Calculated properties

near-interfacial oxygen vacancy in the GeO2/Ge(111) system, 3.0 Å into the amorphous GeO2 from interface 1, at a site bonded to 2 Ge by hybrid DFT (HSE06) (remark: one site in one model; shallow levels aren't counted) → charge state stable for all Fermi levels in the Ge band gap 0.00 e
H_i in the interfacial region of Al2O3 on Ge(001), 4.6 Å into the amorphous Al2O3 from interface 1, the upper (001) face of Ge against Al2O3, bonded to 1 O at charge +1, bonded to 2 Al at charge -1 by hybrid DFT (HSE06) (remark: one site in one model; shallow levels aren't counted; includes a wider rearrangement of the stack) → charge state stable for all Fermi levels in the Ge band gap 1 e